DFT results

Calculations on a W-for-Ga substitution in wurtzite GaN (space group P6_3mc) (charge +1, spin 1, about C3v symmetry, nucleus: Ga with 4 N at 1.93 to 1.99 Å, 3.16 Å from the atom with the most spin, mean of 3 alike) with DD-PBE0 on HSE06 geometries (remark: the isotropic part lacks core polarization) yield a gallium-69 contact hyperfine constant of 67.6 MHz and an anisotropic part (A∥ − a_iso)/2 of the ⁶⁹Ga hyperfine interaction of 2.80 MHz.